Simulation summary

Formula  Symmetry  System  Theory  Remark  Result
trigonal CdHfN₂  P3m1, #156  -  DFT (PBEsol)  -  bulk modulus B 184 GPa
monoclinic C₇H₈N₄Te  P2₁, #4  -3% biaxial strain parallel to (010), zero out-of-plane strain  HISS  doubtful  reciprocal of the direction-averaged inverse hole effective mass 6.983 m_0
trigonal SnSi₅  P3m1, #156  -  PET-OMat-S (machine-learned potential)  -  lowest zone-center optical phonon frequency (negative if imaginary) 41.95 cm-1
LuMn2Sn2  I4/mmm  -  r2SCAN meta-GGA  not the ground state  D(E) averaged from about 0.2 eV below to about 0.2 eV above EF 0.484 states/eV per atom; near-EF spin polarization -56.26 %; highest spin magnetic moment among all atomic sites 3.932 μ_B
NiCuAl2  P4/mmm  +2% biaxial strain in the (001) plane  DFT (PBEsol)  -  D(E) averaged from about 0.2 eV below to about 0.2 eV above EF 0.244 states/eV per atom; Fermi velocity averaged over the Fermi surface 9.042 10⁵ m/s; ΔE vs. the undeformed cell 4.522 meV atom⁻¹
rhombohedral Sc₂NiGaO₆  R3, #146  using the Sc₂NiAlO₆ cell parameters  v2-sregTM  -  theoretical VBM–CBM gap 0.00 eV
monoclinic CoInPd₄  Pm, #6  -  r2SCAN meta-GGA  -  D(E) averaged from about 0.2 eV below to about 0.2 eV above EF 0.717 states/eV per atom; near-EF spin polarization -38.96 %; highest spin magnetic moment among all atomic sites 2.097 μ_B
Mg3CdIr4Rh4Al4  P-43m  -  SOGGA  -  formation energy -0.60 eV per atom
orthorhombic GeSnC  Fdd2, #43  -  HSE06 hybrid DFT  -  theoretical VBM–CBM gap 0.00 eV
RhCu3Ag2  Amm2  -  r2SCAN meta-GGA  -  D(E) averaged from about 0.2 eV below to about 0.2 eV above EF 0.342 states/eV per atom
CdGeBr4  C2/m  -  r2SCAN+rVV10  -  Voigt–Reuss–Hill shear modulus 9.90 GPa; Hill Young's modulus EH 25.47 GPa; Poisson's ratio νH in the Hill approximation 0.286
orthorhombic strontium molybdate(IV)  -  +4.5% [100]/[001] shear strain  r2SCAN+SOC  doubtful  D(E) averaged from about 0.2 eV below to about 0.2 eV above EF 0.414 states/eV per atom
Sr5CaCd4  P4/mmm  +1% biaxial strain in the (001) plane  r2SCAN meta-GGA  -  D(E) averaged from about 0.2 eV below to about 0.2 eV above EF 0.807 states/eV per atom; ΔE vs. the undeformed cell 0.752 meV atom⁻¹; ⟨σ∥⟩ (tension positive) 0.427 GPa
tetragonal La₅Cd₂Sn  I4/mcm, #140  -  r2SCAN meta-GGA  -  cell parameter a 8.820 Å; cell parameter along the c axis 13.33 Å; theoretical density 6.648 g/cm³; average nearest-neighbor distance 3.267 Å; minimum first-shell distance around La 3.278 Å; longest La bond length in the first coordination shell 3.523 Å
monoclinic ordered Ba₀.₂Sr₀.₈O  C2/m, #12  -  r2SCAN meta-GGA  doubtful  reciprocal of the direction-averaged inverse hole effective mass 1.487 m_0
tetragonal AuPd₄  I4/mmm, #139  -  HSE06 hybrid DFT  doubtful: it relaxed to a cell whose proportions differ from the given one's by over 8%  formation energy -0.04 eV per atom
tetragonal ordered Sr₀.₅Ca₀.₅WO₄  I-4, #82  -  TPSS  -  theoretical VBM–CBM gap 4.17 eV
trigonal ordered CdPbS₀.₅Se₁.₅  P3m1, #156  -  vdW-DF-C09  -  formation energy -0.45 eV per atom
trigonal Ga₅InP₄Sb₂  P3m1, #156  -  r2SCAN0  -  theoretical lowest direct band-gap energy E_dir 1.097 eV
monoclinic ordered BeSiP₁.₅Sb₀.₅  C2, #5  -  PET-OMAD-S (machine-learned potential)  -  average volume per atom 18.1 Å^3/atom
tetragonal LaY₂Co₂B₂P₃  I4/mmm, #139  -  HSE06 hybrid DFT  -  theoretical VBM–CBM gap 0.00 eV
tetragonal Co₆SnTeSe  I4mm, #107  spin-restricted  DFT (PBEsol)  -  D(E) averaged from about 0.4 eV below to about 0.4 eV above EF 1.420 states/eV per atom; energy relative to the ferromagnetically initialized state 18.72 meV per Co atom
rhombohedral SrBi₂PbO₆  R3, #146  using the SrBi₂TiO₆ cell parameters  HSE06 hybrid DFT  -  theoretical lowest direct band-gap energy E_dir 3.232 eV; 50th-percentile optical transition energy 7.223 eV
trigonal HgCd₅S₄Te₂  P3m1, #156  -  HSE06 hybrid DFT  -  formation energy -0.59 eV per atom